Calculated properties

Crystal	System	Functional	Remark	Al-C bond length within the adsorbate [Å]	Al-Cl bond length within the adsorbate [Å]
Al(CH3)2Cl adsorbed on Al-terminated θ-CuAl2(001) precovered with 3.8 (Cp) per nm²	cell cross-section 1.83 nm^2	rev-vdW-DF2	the surface itself rearranges; an adsorbed state may be short-lived; the search may have missed a lower arrangement of the layer	1.97	2.21